Computed values

When Sr3NdO4 [Pm-3m] is calculated with r2SCAN+rVV10, the density is 5.94 g/cm³, the energy above competing phases is 54 meV/atom and the states at Fermi level is 0.19 per eV per atom.
When OP2Si2 [#164] is calculated with r2SCAN+rVV10, the shear modulus is 36 GPa and the Young's modulus is 85 GPa.
We ran DFT (r2SCAN) on DyCu2Al3 [P6/mmm] and found that its resistivity at 300 K of a square wire 8 nm wide in r2SCAN is 32.4 μΩ cm.
When BiO6PbYZr [#100] is calculated with r2SCAN+rVV10, the formation energy is -2.6 eV/atom.
When Ca2O8Ti3 [#166] is calculated with r2SCAN+rVV10, the volume is 12 Å³/atom.
In experiments on PdS2 (Pbca), the formation enthalpy is -19.4 kcal/mol, or -0.28 eV/atom (298 K). We ran r2SCAN+rVV10 on orthorhombic PdS2 [Pbca] and found that its formation energy is -0.3 eV/atom.
When ordered Sn0.5Ge0.5Te [#26] is calculated with DFT (r2SCAN), the shear modulus is 13 GPa and the Young's modulus is 31 GPa.
When B5MgO10Tb [#14] is calculated with DFT (r2SCAN) (remark: 4f moments left out), the net magnetic moment is 0.0 μB/atom.
When HfTa5C3 [P31m] is calculated with r2SCAN, intrinsic part, bands filled at 300 K, the spin Hall conductivity in r2SCAN with the spin along its own flow is 170 ħ/e S/cm and the spin Hall conductivity in r2SCAN is -795 ħ/e S/cm.
When LaSeS [P21/c] is calculated with r2SCAN+rVV10, the bulk modulus is 74 GPa.
When the (001) surface of LuZrHgIn5 [P4/mmm] is calculated with DFT (r2SCAN), the surface energy is 0.8 J/m2.
We ran r2SCAN+rVV10 on barium disilicate (BaSi2O5) [#62] and found that its bulk modulus is 60 GPa.
When CaSn4 [#63] is calculated with DFT (r2SCAN), the bulk modulus is 47 GPa.
When BeSe2Zn [#115] is calculated with G0W0 from r2SCAN (with r2SCAN's spin-orbit coupling added), the computed least direct gap by G0W0 with spin-orbit coupling is 3.91 eV and the computed excess of the least direct gap over the band gap by G0W0 with spin-orbit coupling is 0.00 eV.
When CuHg3O4 [P-4] (temperature: 300) is calculated with r2SCAN+U (remark: without scattering by spins), the lattice thermal conductivity in its best direction at 300 K by the Boltzmann equation in r2SCAN+U is 2.10 W/(m K), the mean lattice thermal conductivity with one isotope of each element at 300 K by the Boltzmann equation in r2SCAN+U is 1.64 W/(m K), the lattice thermal conductivity along a at 300 K by the Boltzmann equation in r2SCAN+U is 2.10 W/(m K), the lattice thermal conductivity along b at 300 K by the Boltzmann equation in r2SCAN+U is 2.10 W/(m K) and the lattice thermal conductivity along c at 300 K by the Boltzmann equation in r2SCAN+U is 0.69 W/(m K).
When ordered Na0.5Li0.5Ca2SbO(112) surface [#25] is calculated with r2SCAN+rVV10, the surface energy is 0.8 J/m2.